BaIrGa2 (P6_3/mmc) by r2SCAN+D3(BJ)-ATM+SOC → density of states within about 0.2 eV of the Fermi energy 0.684 states/eV per atom
Ti3Pd2 (P4/mmm) by r²SCAN → density of states within about 0.2 eV of the Fermi energy 0.944 states/eV per atom, spin polarization near EF 9.47 %, max. atomic spin moment ms 0.617 μ_B
VW2GeSi5 (Fmm2) by GGA-PBEsol → density of states within about 0.2 eV of the Fermi energy 0.324 states/eV per atom
GdPd2Si(001) (Pnma), 8.3 Å thick film by HSE → density of states within about 0.2 eV of the Fermi energy 0.325 states/eV per atom, spin polarization near EF 23.07 %, max. atomic spin moment ms 7.173 μ_B
FePt2 (I4/mmm) by HSEsol → density of states within about 0.2 eV of the Fermi energy 0.411 states/eV per atom, spin polarization near EF -37.07 %, max. atomic spin moment ms 3.531 μ_B
ZrCuGa(110) (F-43m), 10.5 Å thick film by r²SCAN → density of states within about 0.2 eV of the Fermi energy 0.494 states/eV per atom
Sc5Si2Te2, (001) slab, about 11 Å thick, orientation given in the ordered crystal's axes, with gallium in place of the outermost scandium by GGA-PBEsol → density of states within about 0.2 eV of the Fermi energy 0.756 states/eV per atom
CuGaAl(100) (P4/nmm), 16.3 Å thick film by r2SCAN+D3(BJ) → density of states within about 0.2 eV of the Fermi energy 0.313 states/eV per atom
La2GaTe (R-3m) by GGA-PBEsol → density of states within about 0.2 eV of the Fermi energy 0.678 states/eV per atom, avg. Fermi velocity vF 3.377 10⁵ m/s, Hill-averaged shear modulus GH 21.71 GPa, E_Hill 57.55 GPa, C11 81.45 GPa, C12 30.88 GPa
Ba5Mg4Ga, (110) slab, ~9 Å thick ({110} of the parent cubic lattice), outermost Ga replaced by Ge by HSE → density of states within about 0.2 eV of the Fermi energy 0.813 states/eV per atom
Rh5Cu(110) (C2/m), 6.8 Å thick film by r²SCAN → density of states within about 0.2 eV of the Fermi energy 1.648 states/eV per atom
Pd2Au8Ag, (110) slab, ~8 Å thick, indexed on the ordered crystal's axes by GGA-PBEsol → density of states within about 0.2 eV of the Fermi energy 0.313 states/eV per atom
Cu4Al(100) (P2_1/m), 8.4 Å thick film by TM → density of states within about 0.2 eV of the Fermi energy 0.390 states/eV per atom
bct Sn (I4/mmm) by MVS → density of states within about 0.2 eV of the Fermi energy 0.507 states/eV per atom, avg. Fermi velocity vF 16.57 10⁵ m/s
MgSc2B6, (10-10) slab, ~14 Å thick ({11-20} of the parent hexagonal lattice), outermost Sc replaced by Zr by HSE → density of states within about 0.2 eV of the Fermi energy 0.181 states/eV per atom
Sc5SiTe4(100) (I4/m), 13.6 Å thick film by r²SCAN → density of states within about 0.2 eV of the Fermi energy 0.653 states/eV per atom
ScRuPtSn (I-4m2) by HSE → density of states within about 0.2 eV of the Fermi energy 0.209 states/eV per atom, avg. Fermi velocity vF 9.370 10⁵ m/s
LuCuSi (P63/mmc), (11-20) surface, 6.1 Å film by N12 → density of states within about 0.2 eV of the Fermi energy 0.805 states/eV per atom
Zr2TaTe6 (C2/m), sheet, 1 layer by rev-vdW-DF2 → density of states within about 0.2 eV of the Fermi energy 0.507 states/eV per atom
V2CS2 (P-3m1), isolated sheet, 3L by r²SCAN → density of states within about 0.2 eV of the Fermi energy 0.327 states/eV per atom
Ba3Au (R-3m), (11-20) surface, 6.9 Å film by r²SCAN → density of states within about 0.2 eV of the Fermi energy 1.353 states/eV per atom
Ta4WMo5(110) (P4/mmm), 4.5 Å thick film by r²SCAN → density of states within about 0.2 eV of the Fermi energy 1.238 states/eV per atom
TaNb4(001) (I4/m), 8.2 Å thick film by GGA-PBEsol → density of states within about 0.2 eV of the Fermi energy 0.983 states/eV per atom
TaCo2NiSi5, (11-20) slab, about 8 Å thick, orientation given in the ordered crystal's axes, with ruthenium in place of the outermost cobalt by GGA-PBEsol → density of states within about 0.2 eV of the Fermi energy 0.502 states/eV per atom